Computed values

compound, symmetry, theory, bulk modulus K [GPa]
CoMnV4O12, #1, r2SCAN+U, 59
Ca2Mg2Zn, #36, r2SCAN, 30
C28H22N2Nd2O18, #2, r2SCAN+rVV10, 30
Dy5NiPb3, #193, r2SCAN, 64